DFT results

1. niobium nitride (P-6m2), interstitial fluorine (F_i) diffusion: r²SCAN (remark: not checked against measurements) migration barrier for diffusion along [001] (without zero-point energy) 3.11 eV, migration barrier for diffusion along [001] (with zero-point energy) 3.07 eV
2. TaSi2 (P6222), P migration by the interstitial mechanism, on the way P takes a site of Si and pushes that atom out: r2SCAN+rVV10 on rescaled r2SCAN geometries (remark: not checked against measurements) migration barrier for diffusion along [001] (without zero-point energy) 0.79 eV, migration barrier for diffusion along [001] (with zero-point energy from r2SCAN) 0.77 eV
3. titanium disilicide (Cmcm), interstitial carbon (C_i) diffusion: RPBE on rescaled r2SCAN geometries (remark: not checked against measurements) migration barrier for diffusion along [001] (without zero-point energy) 1.58 eV, migration barrier for diffusion along [001] (with zero-point energy from r2SCAN) 1.54 eV
4. Ti5Si3 (P63/mcm), H migration by the interstitial mechanism: r2SCAN+rVV10 on rescaled r2SCAN geometries (remark: not checked against measurements) migration barrier for diffusion along [001] (without zero-point energy) 0.42 eV, migration barrier for diffusion along [001] (with zero-point energy from r2SCAN) 0.47 eV